rhombohedral Sn₂K₂O₃
functional: r²SCAN
high-frequency dielectric constant ε∞ (r2SCAN): 4.63

Y₃Se₂ (Pnma)
functional: r²SCAN
rigidity modulus: 45 GPa
E: 113 GPa

zinc-blende aluminum arsenide (F-43m), start: r²SCAN
functional: GW (G₀W₀@r2SCAN)
computed Eg: 2.4 eV
measured: band gap 2.15 eV (300 K)

kyawthuite (bismuth antimonate) (C2/c), nonmagnetic calculation
functional: r²SCAN
computed Eg: 3.4 eV

BiTe (bismuth monotelluride) (P-3m1), (0001) surface plane
functional: RPBE
ΔE_O (RPBE): 2.00 eV

B2 ScIr (Pm-3m)
functional: GGA-PBEsol
bulk modulus B: 185 GPa

NiPdSi2 (Pmn21), (011) surface, no spin
functional: r²SCAN
E_surf: 1.6 J m-2

Rh₃FeO₈ (Immm)
functional: r²SCAN
elongation of the equilibrium crystal habit: 1.14
flatness of the equilibrium crystal shape: 1.12
proportion of the equilibrium particle surface occupied by the dominant facet type: 40 %
Wulff-averaged surface energy: 1.37 J m-2
formation energy at a particle size of 5 nm: -0.934 eV/atom
sphericity (Wulff construction): 0.90

orthorhombic calcium tin oxide
functional: r²SCAN
hydrogenic donor binding energy: 30.7 meV
effective donor Bohr radius aD: 14.6 angstrom
static dielectric constant for point-charge screening: 15.9

Lu2Zr2O7 (C2/m)
functional: r²SCAN
magnetic moment: 0.0 μB per atom

Bi₂Pd₅Li (Pmma)
functional: r²SCAN
formation energy per atom: -0.3 eV/atom

K4CaI6 (R-3c)
functional: r2SCAN+rVV10
magnetic moment: 0.0 μB per atom